Computed values

[ωB97M-V//ωB97X-D3(BJ)] gas-phase fragmentation reaction [BF2(NH3)]⁺ → [NH3]⁺ + BF2 (remark: not checked against measurements; a structure keeps a stray imaginary mode): ΔE of dissociation at 0 K = 5.63 eV
[ωB97M-V/SMD//B3LYP-D4 with 12 explicit outer waters] aqueous equilibrium [B(OH)4]⁻ + C4H6O6 ⇌ [B(C4H4O6)(OH)2]⁻ + 2 H2O, ligand, in any protonation state: L-tartrate (remark: not checked against measurements, and ωB97M-V/SMD's mean absolute error on binding constants is 1.8 log units): base-10 logarithm of the equilibrium constant at 25 °C = 7.7, standard reaction free energy ΔG° at 25 °C = -43.9 kJ mol⁻¹
[HISS] β-Si3N4 [P63/m], interstitial C, net spin 1 μB at charge -1 and 0 μB at charge -2, in a metastable form at charge -1: ΔQ (-1/-2) = 2.86 amu^½ Å, largest atomic displacement between the -1 and -2 charge states = 0.48 Å
[HSE06 on r²SCAN+rVV10 geometries] vacuum-separated ZrO2 (001) slab containing 2 cation planes and constructed from the tetragonal structure (space group P42/nmc), indexed on a 3.6 × 3.6 × 5.2 Å cell, in-plane lattice relaxed, with areas as cut, bare (remark: not checked against measurements; the k-mesh can miss a band edge): average ionization potential of the two surfaces = 9.37 eV, electron affinity χ (two-surface average) = 3.15 eV, calculated band-gap energy (counting any surface states) = 6.22 eV
[optB88-vdW//rev-vdW-DF2] the reaction Ru(acac)3* → Ru(CH3C(O)CHC(CH2)O)(acac)2* + H* on Ru(10-11), acac: acetylacetonate (remark: the same calculation in rev-vdW-DF2 missed its lab check; close to its periodic image, so may depend on the cell's size; the barrier may be far too high, as the path may not begin at the reactant's lowest pose): barrier height from the adsorbed reactant to the transition state = 0.45 eV
[LDA] germanium-doped Hf0.5Zr0.5O2, monoclinic P21/c polymorph, 6.25% cation-site doping, stress-free, one quasi-random Hf15Zr15Ge2O64 cell (remark: not checked against measurements): mean electronic dielectric constant = 5.11
[r²SCAN ΔSCF on r²SCAN+rVV10 geometries] (101)-oriented α-cristobalite SiO2 with a single-silanol surface concentration of 4.9 × 10¹⁴ cm⁻², O atom (in C2H6InO3; bonded to C and O) of the adsorbed product of the step O-InMe2* + O3 → O-InMe(CH2-OOOH)* (earlier: InMe3 binds at O-H and loses Me as CH4), coverage 0.61 per nm² (remark: its lab check passed, but had no case like this; the product may have lower forms): O 1s BE (vs. E_vac of the adsorbate-free surface, one-point calibration to experiment) = 539.16 eV, O 1s binding energy shift relative to the substrate peak = 1.19 eV, initial-state O 1s chemical shift referenced to the substrate signal = 1.66 eV, O 1s final-state shift vs. the substrate line = -0.47 eV
[HSE06 (partly with r²SCAN force constants) + T-matrix and Boltzmann transport] monoclinic gallium oxide, O-site S (S_{O}), threefold (two octahedral Ga neighbors) O site, neutral, 1e20 defects/cm³ (remark: the same calculation in r2SCAN missed its lab check): avg. phonon-defect relaxation rate 1/τ_def (f = 1.5 THz) = 0.51 ns⁻¹, avg. phonon-defect relaxation rate 1/τ_def (f = 2 THz) = 2.7 ns⁻¹, avg. phonon-defect relaxation rate 1/τ_def (f = 3 THz) = 15 ns⁻¹, avg. phonon-defect relaxation rate 1/τ_def (f = 4 THz) = 61 ns⁻¹, avg. phonon-defect relaxation rate 1/τ_def (f = 6 THz) = 54 ns⁻¹
[r²SCAN + spin-orbit coupling + Boltzmann transport with a constant relaxation time] Sb [Pm-3m], r2SCAN structure (remark: the same calculation in r2SCAN missed its lab check on Hall coefficients for a constant mean free path; without dispersion, so weakly bound layers or chains may lie too far apart; the lattice has imaginary phonons at 295 K in one or more functionals): normal Hall coefficient at 295 K (low field, negative for n-type conduction) = 0.213 ×10⁻¹⁰ m³/C
[PBEsol on r²SCAN geometries] Rh [Fm-3m], Li migration by the vacancy mechanism, on Rh's site, paired with a vacancy of Rh (remark: not checked against measurements): migration energy for three-dimensional diffusion = 1.78 eV, highest transition-state energy among the impurity hops, referenced to the ground-state impurity–vacancy complex = 0.54 eV, solute–vacancy binding energy (positive = attractive) = 0.01 eV
[RPBE//rev-vdW-DF2] Nb(CH3)3Cl2(ads) → Nb(CH2)(CH3)2Cl2(ads) + H(ads) on Si-terminated NbSi2(10-12) (remark: the barrier may be too low, as DFT didn't follow the whole path; the reactant is unbound in this method, so this means little): barrier height from the adsorbed reactant to the transition state = 0.51 eV
[ωB97M-V//r²SCAN+rVV10] monoclinic HfO2(-111) with hydroxyl coverages of 2.3 OH/nm² (terminal) and 2.3 OH/nm² (bridging), reaction O-H* + AlMe3 → O-AlMe2* + CH4 (first ligand exchange), 1.31 nm² cell (remark: r2SCAN+rVV10 missed its lab check on barriers): forward reaction barrier from the adsorbed state = 0.73 eV, relative energy of the transition state (zero = separated reactants) = -1.43 eV, E_a,rev (from adsorbed products) = 1.81 eV
[LAK on r²SCAN geometries] amorphous oxide with a metal composition of In:Ga:Zn = 2:1:2, In atom (neighbours O at 2.09, 2.11, 2.13, 2.16 and 2.19 Å; nearest metal Zn at 3.03 Å; 4.77 Å from the defect) at an O vacancy (charge +1; the missing O was bonded to 2 Ga and 1 Zn; nearest metals Ga at 1.7 Å, Zn at 2.0 Å, Ga at 2.3 Å, Zn at 3.0 Å and In at 3.1 Å) (remark: not checked against measurements; a learned potential made the glass; it may ionize in a larger cell; the isotropic part lacks core polarization; this form is never the stable one in HSE06): ¹¹⁵In isotropic hyperfine coupling constant = 177 MHz, ¹¹⁵In hyperfine interaction along the principal axis of weakest coupling = 173 MHz, principal hyperfine parameter A_ii of ¹¹⁵In (second largest in magnitude) = 173 MHz, ¹¹⁵In HFCC (largest-magnitude principal component) = 186 MHz
[ωB97X-D3(BJ)] product complex for the gas-phase ligand-exchange reaction HfF4 + Al(C2H5)3 → Hf(C2H5)F3 + Al(C2H5)2F, singlet: scissile Hf–F bond distance = 2.14 Å, Hf-F Mayer bond order (bond broken by the reaction) = 0.43, scissile Al–C bond distance = 4.37 Å, Al-C Mayer bond order (bond broken by the reaction) = 0.00, hafnium–carbon distance for the bond that the reaction forms = 2.19 Å, bond order (Mayer) of the Hf–C bond formed on going from reactants to products = 1.04
[r²SCAN with semicore states] amorphous InGaZnO4 of low density (5.24 g/cm³), O atom (bonded to 1 In and 2 Zn at 1.90 to 2.01 Å), defect-free, quenched sample 6 (remark: such values missed their lab check; a learned potential made the glass): ¹⁷O C_Q = 5.72 MHz
[r²SCAN-D4//ωB97X-D3(BJ)] gas-phase dissociative ionization e⁻ + ZrCl2(OtBu) → ZrCl(OtBu)⁺ + Cl + 2 e⁻ (remark: not checked against measurements): thermochemical onset at 0 K = 11.60 eV